{"compound": "amorphous SiO2 with 4.1 Si-CH3 groups/nm²", "system": "RuO4 adsorbed, 1.45 nm² supercell, gas pressure 10 Pa", "method": "transition-state theory on rev-vdW-DF2//r2SCAN+rVV10", "remark": "not checked against measurements; a lower, reacted state exists; one patch of a glass that a learned potential made; the slab may have a lower form", "log₁₀ of the equilibrium fractional surface coverage of the undissociated molecule at 250 °C, reactions excluded": -7.9}
{"compound": "bare Ru(0001) slab", "system": "TiCl4 adsorbed on a full inhibitor layer of bis(dimethylamino)dimethylsilane (bound by SiMe2(NMe2)2 → SiC6H17N2* + ½ H2; 1.9 per nm²), less one molecule per cell,, 1.57 nm² supercell, gas pressure 10 Pa", "method": "transition-state theory on r2SCAN+rVV10", "remark": "not checked against measurements; with estimated vibrations", "log₁₀ of the equilibrium fractional surface coverage of the undissociated molecule at 250 °C, reactions excluded": 0.0}
{"compound": "bare Co(0001) slab", "system": "tetrakis(dimethylamido)zirconium adsorbed, 0.84 nm² supercell, gas pressure 10 Pa", "method": "transition-state theory on optB88-vdW//r2SCAN+rVV10", "remark": "not checked against measurements; crowded by its periodic images", "log₁₀ of the equilibrium fractional surface coverage of the undissociated molecule at 250 °C, reactions excluded": 0.0}
{"compound": "amorphous Si3N4 surface with 4.3 NH2 nm⁻² and 4.3 NH nm⁻²", "system": "bis(ethylcyclopentadienyl)ruthenium adsorbed on a full inhibitor layer of butyltrihydroxysilane (bound by Si(nBu)(OH)3 + NH2* → SiC4H11O3* + NH3; 3.4 per nm²), 1.16 nm² supercell, gas pressure 10 Pa", "method": "transition-state theory on ωB97M-V//r2SCAN+rVV10", "remark": "not checked against measurements; one patch of a glass that a learned potential made; the slab has a lower form; with estimated vibrations", "log₁₀ of the equilibrium fractional surface coverage of the undissociated molecule at 250 °C, reactions excluded": -4.3}
{"compound": "bare W(110) slab", "system": "H2O adsorbed on a full inhibitor layer of benzaldehyde (bound by benzaldehyde → C7H5O* + ½ H2; 2.0 per nm²), 1.48 nm² supercell, gas pressure 10 Pa", "method": "transition-state theory on rev-vdW-DF2//r2SCAN+rVV10", "remark": "r2SCAN+rVV10 missed its lab check on layers' densities and losses; includes a rearrangement of the surface", "log₁₀ of the equilibrium fractional surface coverage of the undissociated molecule at 250 °C, reactions excluded": -9.2}
{"compound": "bare Cu(111)", "system": "HfCl4 adsorbed on a full inhibitor layer of 1,3-dimethylimidazol-2-ylidene (bound by IMe → C5H7N2* + ½ H2; 3.4 per nm²), less one molecule per cell,, 1.48 nm² cell, gas at 10 Pa", "method": "transition-state theory on r2SCAN+rVV10", "remark": "not checked against measurements; with estimated vibrations", "log₁₀ of the equilibrium fractional surface coverage of the undissociated molecule at 250 °C, reactions excluded": -0.7}
{"compound": "amorphous WO3 with 4.1 OH per nm² (a model of tungsten's native oxide)", "system": "MoO2Cl2 adsorbed on a full inhibitor layer of bis(dimethylamino)dimethylsilane (bound by SiMe2(NMe2)2 + 2 H* → SiC4H13N* + C2H7N; 2.0 per nm²), 1.46 nm² cell, gas at 10 Pa", "method": "transition-state theory on optB88-vdW//r2SCAN+rVV10", "remark": "not checked against measurements; one patch of a glass that a learned potential made; other bonds change too; with estimated vibrations", "log₁₀ of the equilibrium fractional surface coverage of the undissociated molecule at 400 °C, reactions excluded": -6.9}
{"compound": "w-CoO(0001) with a bridging OH density of 5.7 × 10¹⁴ cm⁻² (Co native oxide model)", "system": "Mo(CO)6 adsorbed, 1.40 nm² supercell, gas pressure 10 Pa", "method": "transition-state theory on r2SCAN+rVV10", "remark": "not checked against measurements", "log₁₀ of the equilibrium fractional surface coverage of the undissociated molecule at 250 °C, reactions excluded": -7.5}
{"compound": "a-TiO2 (4.1 OH/nm²)", "system": "H2 adsorbed on a full inhibitor layer of (dimethylamino)trimethylsilane (bound by SiMe3(NMe2) + H* → SiC3H9* + C2H7N; 3.4 per nm²), 1.46 nm² supercell, gas pressure 10 Pa", "method": "transition-state theory on r2SCAN+rVV10", "remark": "this method missed its lab check on layers' densities and losses; one patch of a glass that a learned potential made", "log₁₀ of the equilibrium fractional surface coverage of the undissociated molecule at 250 °C, reactions excluded": -8.2}
{"compound": "AlN(0001) with three NH2 and one NH3 per four surface Al atoms", "system": "tris(acetylacetonato)ruthenium adsorbed, 1.00 nm² supercell, gas pressure 10 Pa", "method": "transition-state theory on optB88-vdW//r2SCAN+rVV10", "remark": "not checked against measurements; crowded by its periodic images; the polar slab has an unscreened field", "log₁₀ of the equilibrium fractional surface coverage of the undissociated molecule at 250 °C, reactions excluded": -6.6}
{"compound": "F-terminated TiN(111) (a full F monolayer on the sites of the next N layer)", "system": "H2 adsorbed, 0.93 nm² supercell, gas pressure 10 Pa", "method": "transition-state theory on optB88-vdW//r2SCAN+rVV10", "remark": "not checked against measurements", "log₁₀ of the equilibrium fractional surface coverage of the undissociated molecule at 250 °C, reactions excluded": -6.4}
{"compound": "bare Mo(110) slab", "system": "bis(ethylbenzene)molybdenum adsorbed on a full inhibitor layer of acetylacetone (enol) (bound by Hacac → C5H7O2* + ½ H2; 3.3 per nm²), less one molecule per cell,, 1.54 nm² supercell, gas pressure 10 Pa", "method": "transition-state theory on r2SCAN+rVV10", "remark": "not checked against measurements; with estimated vibrations", "log₁₀ of the equilibrium fractional surface coverage of the undissociated molecule at 250 °C, reactions excluded": -6.4}